{"formula": "Sr2YRh4Sb3", "sg": "P-4m2, #115", "case": "neutral Sr vacancy defect, cell size N_atoms = 30", "xc": "r2SCAN+SOC", "remark": "doubtful: the average over energy may be far from the value at the Fermi level itself, and can even change the other way", "N(E) within ~0.4 eV of EF [states/eV per atom]": 0.624}
{"formula": "Nb5Te4", "sg": "I4/m, #87", "case": "Nb-site Mg (7-fold site), 1/15 substitution", "xc": "r2SCAN", "N(E) within ~0.4 eV of EF [states/eV per atom]": 0.421}
{"formula": "RhPdNiAl", "sg": "F-43m, #216", "xc": "TASK", "N(E) within ~0.4 eV of EF [states/eV per atom]": 0.861, "spin polarisation in the vicinity of the Fermi level [%]": -73.02, "largest atomic spin magnetic moment [μB]": 0.827}
{"formula": "Hf3Ge2", "sg": "P4/mbm, #127", "xc": "HSE06", "N(E) within ~0.4 eV of EF [states/eV per atom]": 0.497}
{"formula": "Mo3Rh5", "sg": "Amm2, #38", "case": "neutral Rh-on-Mo antisite (site 3 of 3), cell size N_atoms = 32", "xc": "r2SCAN+rVV10", "N(E) within ~0.4 eV of EF [states/eV per atom]": 0.769}
{"formula": "Ta9As2Te16", "sg": "P1, #1", "case": "closely spaced dopants", "xc": "HSE06+D3(BJ)", "N(E) within ~0.4 eV of EF [states/eV per atom]": 0.314}
{"formula": "Mg3HfNi8", "sg": "Cm, #8", "xc": "PBEsol", "N(E) within ~0.4 eV of EF [states/eV per atom]": 0.883}
{"formula": "rock salt hafnium nitride", "sg": "Fm-3m, #225", "case": "N-site As, 1/27 substitution", "xc": "PBEsol", "N(E) within ~0.4 eV of EF [states/eV per atom]": 0.295}
{"formula": "fcc aluminum", "case": "neutral O in an interstitial position, cell size N_atoms = 27", "xc": "r2SCAN", "remark": "doubtful: the k-mesh, or the interpolation on it, may be too coarse", "N(E) within ~0.4 eV of EF [states/eV per atom]": 0.345}
{"formula": "Pt3Al", "sg": "P4/mbm, #127", "case": "Pt-site Ga (site 2 of 3), 1/24 substitution", "xc": "r2SCAN+D3(BJ)-ATM", "N(E) within ~0.4 eV of EF [states/eV per atom]": 0.412}
{"formula": "Pt3Ni5GeSi3", "sg": "Pm, #6", "case": "neutral O in an interstitial position, cell size N_atoms = 24", "xc": "r2SCAN+rVV10", "N(E) within ~0.4 eV of EF [states/eV per atom]": 0.284}
{"formula": "Hf3Zn3N", "sg": "Fd-3m, #227", "case": "N-site Se, 1/4 substitution", "xc": "N12", "N(E) within ~0.4 eV of EF [states/eV per atom]": 0.586}
{"formula": "Cu8GaGe2", "sg": "Immm, #71", "xc": "LDA", "N(E) within ~0.4 eV of EF [states/eV per atom]": 0.271}
{"formula": "Ti3MoAl2", "sg": "P-3m1, #164", "case": "neutral Mo-on-Al antisite, cell size N_atoms = 54", "xc": "HSE06", "N(E) within ~0.4 eV of EF [states/eV per atom]": 0.352}
{"formula": "PtPd3", "sg": "I4/mmm", "xc": "PBEsol", "N(E) within ~0.4 eV of EF [states/eV per atom]": 1.653}
{"formula": "Sc3SiTe2", "sg": "C2/m, #12", "case": "Te-site Se (site 2 of 3), 1/12 substitution", "xc": "LDA", "N(E) within ~0.4 eV of EF [states/eV per atom]": 0.420}
{"formula": "Cu2AlTeSe2", "sg": "Cm, #8", "case": "Te-site Cl, 1/6 substitution", "xc": "HISS", "N(E) within ~0.4 eV of EF [states/eV per atom]": 0.390}
{"formula": "Ti2Sn", "sg": "P63/mmc, #194", "case": "Sn-site Pd, 1/12 substitution", "xc": "r2SCAN", "N(E) within ~0.4 eV of EF [states/eV per atom]": 0.905}
{"formula": "Rh2Sn3Pb", "sg": "Fmm2", "xc": "PBEsol", "N(E) within ~0.4 eV of EF [states/eV per atom]": 0.438, "ΔE_mix vs. I4/mcm RhSn2 and I4/mcm RhPb2 [meV/atom]": 13.25}
{"formula": "W5Al2C3", "sg": "R-3m, #166", "xc": "HSE06", "remark": "doubtful: the cell's symmetry or starting geometry may have kept it from a lower structure", "N(E) within ~0.4 eV of EF [states/eV per atom]": 0.518}
{"formula": "Ti3VC2", "sg": "P63/mmc, #194", "case": "neutral N in an interstitial position, cell size N_atoms = 48", "xc": "PBEsol", "remark": "doubtful: the cells may differ in a second way, such as a distortion that only some of them made, so their differences needn't come from the stated change", "N(E) within ~0.4 eV of EF [states/eV per atom]": 0.664}
{"formula": "Ag5Sn", "sg": "C2/m, #12", "xc": "PBEsol", "N(E) within ~0.4 eV of EF [states/eV per atom]": 0.264}
{"formula": "Cr2Co2Ni3Pt", "sg": "Fmmm, #69", "xc": "HSE06", "remark": "doubtful: the cell isn't fully relaxed", "N(E) within ~0.4 eV of EF [states/eV per atom]": 0.374, "spin polarisation in the vicinity of the Fermi level [%]": 5.84, "largest atomic spin magnetic moment [μB]": 3.613}
{"formula": "Ni4AuGa3", "sg": "P4/mmm, #123", "case": "neutral Au vacancy defect, cell size N_atoms = 32", "xc": "PBEsol", "N(E) within ~0.4 eV of EF [states/eV per atom]": 0.514}
{"formula": "shandite-type Pd3Tl2S2", "case": "Tl-site Sn (8-fold site), 1/8 substitution", "xc": "r2SCAN+rVV10+SOC", "N(E) within ~0.4 eV of EF [states/eV per atom]": 0.480}
{"formula": "YV2Al4", "sg": "I4/mmm", "xc": "PBEsol", "N(E) within ~0.4 eV of EF [states/eV per atom]": 0.737}
{"formula": "Pd5Al6", "sg": "C2/m", "case": "neutral Pd vacancy (site 1 of 3), 33-atom cell", "xc": "MS0", "N(E) within ~0.4 eV of EF [states/eV per atom]": 0.291}
{"formula": "Fe3Co5Pd2", "sg": "P3m1, #156", "xc": "SOGGA", "N(E) within ~0.4 eV of EF [states/eV per atom]": 1.218, "spin polarisation in the vicinity of the Fermi level [%]": -57.84, "largest atomic spin magnetic moment [μB]": 2.720}
{"formula": "NbW3S4Te4", "sg": "Pm, #6", "case": "W-site Fe (next to 1 S), 1/6 substitution", "xc": "PBEsol", "N(E) within ~0.4 eV of EF [states/eV per atom]": 0.344, "spin polarisation in the vicinity of the Fermi level [%]": 14.43, "total spin moment ms of the cell [μB]": 1.421, "largest atomic spin magnetic moment [μB]": 1.788}
{"formula": "NiAs-type PtSn", "sg": "P63/mmc, #194", "xc": "vdW-DF2", "N(E) within ~0.4 eV of EF [states/eV per atom]": 0.463}
{"formula": "AuAg2Sn", "sg": "P4/mmm, #123", "case": "Ag-site In, 1/16 substitution", "xc": "HSE06", "N(E) within ~0.4 eV of EF [states/eV per atom]": 0.260}
{"formula": "La8SbP3Te4", "sg": "R-3m", "case": "Se substituting for P, 1 in 6", "xc": "PBEsol", "N(E) within ~0.4 eV of EF [states/eV per atom]": 0.445}